DFT results

Task: estimate the r2SCAN result for the Σ27 (552)[1-10] symmetric tilt grain boundary in fcc Rh.
Answer: nearest-neighbour Rh–Rh spacing (minimum) 2.44 Å